| Crystal | Space group | Functional | Shear modulus μ [GPa] | Elastic modulus [GPa] |
|---|---|---|---|---|
| luzonite-type In3GaAs4 | P-43m | r2SCAN+rVV10 | 32 | 82 |